{"formula": "Si(001)-2×1 with adsorbed H on all spectator sites", "case": "band of the antisymmetric Si-H stretch of SiH2 bonded to Cl and Si (one mode per cell) at the reacting site after the step SiH2Cl2(g) → SiH2Cl* + Cl* (at the two atoms of one dimer (bare Si and bare Si)), cell covering 2.4 square nanometres", "xc": "r2SCAN+rVV10", "remark": "the product may have lower forms", "mean length of the bonds involved in the stretch [angstrom]": 1.483, "Cartesian interatomic force constant along the bond [eV/Å²]": 16.8}
{"formula": "α-cristobalite SiO2(101) with 4.9 single silanols per nm²", "case": "band of the Mo-O stretch of OH bonded to Mo (mixed with the motion of the slab's own bonds; one mode per cell) at the reacting site after the step O-MoCl4* + H2O → O-MoCl3(OH)* + HCl (earlier: MoCl5 binds at O-H and loses Cl as HCl), 1.6 nm² cell", "xc": "rev-vdW-DF2", "remark": "the product may have lower forms", "mean length of the bonds involved in the stretch [angstrom]": 1.871}
{"formula": "(0001) surface of β-Si3N4 bearing 6.0 NH2 and 6.0 NH per square nanometer", "case": "band of the antisymmetric N-H stretch of hydrogen-bonded NH2 bonded to Si (one mode per cell) at the reacting site after the step N-H* + MoCl5 → N-MoCl4* + HCl, cell covering 1.5 square nanometres", "xc": "rev-vdW-DF2", "remark": "the product may have lower forms", "mean length of the bonds involved in the stretch [angstrom]": 1.023}